Calculated properties

Compound	Space group	Theory	Result
KOsF6	R-3	DFT-r2SCAN	mean K on-site force constant 25 N/m; mean Os on-site force constant 936 N/m; mean F on-site force constant 168 N/m
Sr<sub>3</sub>Al<sub>2</sub>P<sub>4</sub>	C2/c, #15	DFT-r2SCAN	mean Sr on-site force constant 73 N/m; mean Al on-site force constant 151 N/m; mean P on-site force constant 127 N/m
Ca<sub>3</sub>(SeO<sub>4</sub>)(TeO<sub>3</sub>)<sub>2</sub>	P2<sub>1</sub>, #4	DFT-r2SCAN	mean Ca on-site force constant 123 N/m; mean Te on-site force constant 530 N/m; mean Se on-site force constant 934 N/m; mean O on-site force constant 231 N/m
rock salt lutetium monosulfide	-	DFT-r2SCAN	mean Lu on-site force constant 105 N/m; mean S on-site force constant 154 N/m
ThRu<sub>2</sub>Si<sub>2</sub>	I4/mmm, #139	DFT-r2SCAN	mean Th on-site force constant 105 N/m; mean Ru on-site force constant 252 N/m; mean Si on-site force constant 196 N/m
Al<sub>2</sub>GeBr<sub>8</sub>	C2/m, #12	r²SCAN+rVV10	mean Al on-site force constant 205 N/m; mean Ge on-site force constant 63 N/m; mean Br on-site force constant 77 N/m
CdCl2-type cobaltous chloride	R-3m, #166	r²SCAN+U+rVV10	mean Co on-site force constant 109 N/m; mean Cl on-site force constant 87 N/m
Ba3 Ir1 O6 Zn1	#15	DFT-r2SCAN	mean Ba on-site force constant 106 N/m; mean Zn on-site force constant 108 N/m; mean Ir on-site force constant 575 N/m; mean O on-site force constant 139 N/m
BaGa<sub>4</sub>O<sub>7</sub>	Pmn2<sub>1</sub>, #31	DFT-r2SCAN	mean Ba on-site force constant 57 N/m; mean Ga on-site force constant 388 N/m; mean O on-site force constant 248 N/m
La<sub>5</sub>Y<sub>3</sub>O<sub>12</sub>	I2<sub>1</sub>2<sub>1</sub>2<sub>1</sub>, #24	DFT-r2SCAN	mean La on-site force constant 217 N/m; mean Y on-site force constant 205 N/m; mean O on-site force constant 128 N/m
SrMn<sub>2</sub>AsP	I4mm, #107	DFT-r2SCAN	mean Sr on-site force constant 43 N/m; mean Mn on-site force constant 122 N/m; mean As on-site force constant 119 N/m; mean P on-site force constant 118 N/m
CaBe2Ge2-type UCo<sub>2</sub>P<sub>2</sub>	-	DFT-r2SCAN	mean U on-site force constant 166 N/m; mean Co on-site force constant 192 N/m; mean P on-site force constant 190 N/m
Ba<sub>3</sub>Ir(CN)<sub>3</sub>	P6<sub>3</sub>/m, #176	DFT-r2SCAN	mean Ba on-site force constant 77 N/m; mean Ir on-site force constant 433 N/m; mean C on-site force constant 551 N/m; mean N on-site force constant 419 N/m
AgB<sub>2</sub>O<sub>4</sub>	I-42d, #122	DFT-r2SCAN	mean Ag on-site force constant 217 N/m; mean B on-site force constant 470 N/m; mean O on-site force constant 387 N/m
FeTiTe	F-43m	DFT-r2SCAN	mean Fe on-site force constant 215 N/m; mean Ti on-site force constant 170 N/m; mean Te on-site force constant 233 N/m
ordered In<sub>0.5</sub>Al<sub>0.5</sub>P	P-4m2, #115	DFT-r2SCAN	mean In on-site force constant 154 N/m; mean Al on-site force constant 165 N/m; mean P on-site force constant 180 N/m